First-principles data

monoclinic Ba₂F₇Y (space group P2₁, no. 4) was studied in DFT-r2SCAN, where its density equals 4.76 g/cm³ and its cohesive energy equals 5.71 eV/atom.
Within DFT-r2SCAN, cubic CdDy₂O₄ (space group Fd3̄m, no. 227) is found to have a density of 7.71 g/cm³ and an energy above competing phases of 85 meV/atom.